[GGA-PBE] HgCdSe2 [P3m1], at 1 GPa: average volume per atom = 30 Å³ per atom
[LDA] Cu2HgO4 [No. 141] (remark: doubtful: the gap is so narrow that the bands may be inverted): electron band mass = 4.21 m0